Within r2SCAN ΔSCF, a-InGaZnO (In:Ga:Zn = 3:1:2) (melt-quench model no. 6, without defects) (remark: such values missed their lab check; a learned potential made the glass) is found to have a shift of the mean ΔBE (O 1s − In 3d) from its value in crystalline In2O3 of -0.05 eV, a change in mean [BE(O 1s) − BE(Ga 2p)] vs. crystalline β-Ga2O3 of -0.36 eV and a shift of the mean ΔBE (O 1s − Zn 2p) from its value in crystalline ZnO of -0.39 eV.
Within LAK ΔSCF on r2SCAN geometries, amorphous In-Ga oxide (In:Ga = 2:1) (defect-free, quenched sample 2) (remark: such values missed their lab check; a learned potential made the glass) is found to have a shift of the mean ΔBE (O 1s − In 3d) from its value in crystalline In2O3 of -0.01 eV and a change in mean [BE(O 1s) − BE(Ga 2p)] vs. crystalline β-Ga2O3 of -0.38 eV.
Within r2SCAN ΔSCF, a-InGaZnO (In:Ga:Zn = 4:2:3) (melt-quench model no. 4, without defects) (remark: such values missed their lab check; a learned potential made the glass) is found to have a shift of the mean ΔBE (O 1s − In 3d) from its value in crystalline In2O3 of 0.10 eV, a change in mean [BE(O 1s) − BE(Ga 2p)] vs. crystalline β-Ga2O3 of -0.34 eV and a shift of the mean ΔBE (O 1s − Zn 2p) from its value in crystalline ZnO of -0.36 eV.
Within LAK ΔSCF on r2SCAN geometries, a low-density a-InGaZnO4 model with ρ = 4.75 g·cm⁻³ (melt-quench model no. 2, without defects) (remark: such values missed their lab check; a learned potential made the glass) is found to have a shift of the mean ΔBE (O 1s − In 3d) from its value in crystalline In2O3 of 0.22 eV, a change in mean [BE(O 1s) − BE(Ga 2p)] vs. crystalline β-Ga2O3 of -0.25 eV and a shift of the mean ΔBE (O 1s − Zn 2p) from its value in crystalline ZnO of -0.22 eV.
Within LAK ΔSCF on r2SCAN geometries, amorphous InZnO_x (In/Zn = 1/1) (melt-quench model no. 4, without defects) (remark: such values missed their lab check; a learned potential made the glass) is found to have a shift of the mean ΔBE (O 1s − In 3d) from its value in crystalline In2O3 of -0.09 eV and a shift of the mean ΔBE (O 1s − Zn 2p) from its value in crystalline ZnO of -0.58 eV.
Within LAK ΔSCF on r2SCAN geometries, amorphous In2O3 (melt-quench model no. 1, without defects) (remark: such values missed their lab check; a learned potential made the glass) is found to have a shift of the mean ΔBE (O 1s − In 3d) from its value in crystalline In2O3 of -0.14 eV.
Within LAK ΔSCF on r2SCAN geometries, amorphous In-Ga-Zn oxide (In:Ga:Zn = 5:1:3) (defect-free, quenched sample 2) (remark: such values missed their lab check; a learned potential made the glass) is found to have a shift of the mean ΔBE (O 1s − In 3d) from its value in crystalline In2O3 of 0.02 eV, a change in mean [BE(O 1s) − BE(Ga 2p)] vs. crystalline β-Ga2O3 of -0.39 eV and a shift of the mean ΔBE (O 1s − Zn 2p) from its value in crystalline ZnO of -0.58 eV.
a-InGaZnO (In:Ga:Zn = 1:2:1) (melt-quench model no. 3, without defects) was studied in LAK ΔSCF on r2SCAN geometries (remark: such values missed their lab check; a learned potential made the glass), where its shift of the mean ΔBE (O 1s − In 3d) from its value in crystalline In2O3 equals 0.20 eV, its change in mean [BE(O 1s) − BE(Ga 2p)] vs. crystalline β-Ga2O3 equals -0.25 eV and its shift of the mean ΔBE (O 1s − Zn 2p) from its value in crystalline ZnO equals -0.14 eV.
Within LAK ΔSCF on r2SCAN geometries, a-InGaZnO (In:Ga:Zn = 3:2:1) (melt-quench model no. 1, without defects) (remark: such values missed their lab check; a learned potential made the glass) is found to have a shift of the mean ΔBE (O 1s − In 3d) from its value in crystalline In2O3 of 0.13 eV, a change in mean [BE(O 1s) − BE(Ga 2p)] vs. crystalline β-Ga2O3 of -0.39 eV and a shift of the mean ΔBE (O 1s − Zn 2p) from its value in crystalline ZnO of -0.35 eV.
Within LAK ΔSCF on r2SCAN geometries, amorphous In-Ga-Zn oxide (In:Ga:Zn = 1:1:4) (defect-free, quenched sample 4) (remark: such values missed their lab check; a learned potential made the glass) is found to have a shift of the mean ΔBE (O 1s − In 3d) from its value in crystalline In2O3 of 0.03 eV, a change in mean [BE(O 1s) − BE(Ga 2p)] vs. crystalline β-Ga2O3 of -0.29 eV and a shift of the mean ΔBE (O 1s − Zn 2p) from its value in crystalline ZnO of -0.37 eV.
a-InGaZnO (In:Ga:Zn = 4:1:1) (melt-quench model no. 3, without defects) was studied in LAK ΔSCF on r2SCAN geometries (remark: such values missed their lab check; a learned potential made the glass), where its shift of the mean ΔBE (O 1s − In 3d) from its value in crystalline In2O3 equals -0.07 eV, its change in mean [BE(O 1s) − BE(Ga 2p)] vs. crystalline β-Ga2O3 equals -0.42 eV and its shift of the mean ΔBE (O 1s − Zn 2p) from its value in crystalline ZnO equals -0.70 eV.
Within HSE06 ΔSCF on r2SCAN geometries, a-InGaZnO (In:Ga:Zn = 2:1:2) (melt-quench model no. 2, without defects) (remark: such values missed their lab check; a learned potential made the glass) is found to have a shift of the mean ΔBE (O 1s − In 3d) from its value in crystalline In2O3 of -0.05 eV, a change in mean [BE(O 1s) − BE(Ga 2p)] vs. crystalline β-Ga2O3 of -0.36 eV and a shift of the mean ΔBE (O 1s − Zn 2p) from its value in crystalline ZnO of -0.38 eV.